Computed values

DD-PBE0 on HSE06 geometries run on hexagonal lanthanum oxide (#164), F-Sr pair (F_O–Sr_La), charge +1, spin 1/2, on the O site with 6 La at a mean 2.73 Å, about C1 symmetry, nucleus: La with 7 O at 2.31 to 2.81 Å, 2.81 Å from the atom with the most spin (remark: a lower, rearranged state exists) finished: net spin on the atom (in its Voronoi cell) = -0.001 electrons
DFT (r2SCAN) run on MoC (molybdenum monocarbide) (#187), vacancy-mediated migration of Pt, on the Mo sublattice, in a pair with one Mo vacancy (remark: not checked against measurements; activation energies built on it missed their lab check) finished: migration barrier (within the (001) plane) = 3.33 eV, upper bound on the migration barrier (in all three dimensions) = 3.62 eV, top of the highest hop in which the guest moves (above the lowest guest-vacancy pair) = 3.27 eV
ωB97M-V//ωB97X-D3(BJ) run on gaseous Mn(CO)2(NCMe), name: (acetonitrile)dicarbonylmanganese (remark: not checked against measurements; spin-contaminated) finished: adiabatic ionization energy (the cation is rearranged) = 5.25 eV
hybrid DFT (HSE06) run on tetragonal barium titanate (#99), Li at an interstitial site (Li_i), each chemical potential set to the energy per atom of the pure element (remark: the perfect host is probably unstable at 0 K; a lower state may be missing; not checked against measurements) finished: formation energy with Fermi level in mid gap = -1.05 eV, most stable charge with Fermi level in mid gap = 1 e, formation energy with Fermi level at valence band top (charge +1) = -2.72 eV